Computed values

Crystal & Space group & Functional & Hyperbolic bandwidth [eV] & Average interband ε₂ between 800 and 2500 nm \\
\hline
BaPt$_{4}$Ga$_{6}$ & P$\bar{6}$m2, no. 187 & r2SCAN meta-GGA & 0.00 & 54 \\
YAg$_{6}$Al$_{2}$ & P4/mmm, no. 123 & r2SCAN meta-GGA & 0.00 & 47 \\
Ca3In12Sn & P4/mmm & r2SCAN meta-GGA & 0.00 & 87 \\
Hf$_{2}$CuGa & Amm2, no. 38 & r2SCAN meta-GGA & 0.00 & 30 \\
Cu6Zn5Ga & Cmmm & r2SCAN meta-GGA & 0.00 & 5.7 \\
LaSc$_{2}$MgPd$_{4}$ & R$\bar{3}$m, no. 166 & r2SCAN meta-GGA & 0.00 & 51 \\
CaAgAu$_{2}$Ga$_{2}$ & P$\bar{3}$m1, no. 164 & r2SCAN meta-GGA & 0.00 & 23 \\
Ca4AuAl & P21/m & r2SCAN meta-GGA & 0.00 & 35 \\
YNiZn$_{4}$ & P$\bar{6}$m2, no. 187 & r2SCAN meta-GGA & 0.00 & 34 \\
Cu$_{2}$FeGa & P4/mmm, no. 123 & r2SCAN meta-GGA & 0.00 & 35 \\
AgGaAl4 & P2/c & r2SCAN meta-GGA & 0.00 & 94 \\
La$_{4}$Pd$_{3}$Zn & Pmm2, no. 25 & r2SCAN meta-GGA & 0.00 & 36 \\
Y$_{2}$Ir$_{3}$AuGa$_{4}$ & P$\bar{4}$m2, no. 115 & r2SCAN meta-GGA & 0.00 & 41 \\
Sr$_{2}$CuAg$_{3}$ & Fmmm, no. 69 & r2SCAN meta-GGA & 0.00 & 17 \\
Sc$_{4}$AuZn$_{3}$ & P4/mmm, no. 123 & r2SCAN meta-GGA & 0.00 & 28 \\
HfZrRhCu & Amm2 & r2SCAN meta-GGA & 0.00 & 48 \\
Mg$_{3}$Ag$_{2}$Zn & P4/mmm, no. 123 & r2SCAN meta-GGA & 0.00 & 31 \\
Y$_{3}$ZnIn$_{2}$ & P$\bar{3}$m1, no. 164 & r2SCAN meta-GGA & 0.00 & 23 \\
Ca2Pt3Si5 & Ibam & r2SCAN meta-GGA & 0.00 & 37 \\
Ba$_{2}$Au$_{3}$In$_{4}$Bi & P$\bar{4}$m2, no. 115 & r2SCAN meta-GGA & 0.00 & 45 \\
BaAg2Al3 & C2/m & r2SCAN meta-GGA & 0.00 & 44 \\
Ca3Ga8Al3 & Immm & r2SCAN meta-GGA & 0.00 & 43 \\
NiGe$_{4}$ & I4/mmm, no. 139 & r2SCAN meta-GGA & 0.00 & 50 \\
Mg3NiPd2Ga3 & P-62m & r2SCAN meta-GGA & 0.00 & 48 \\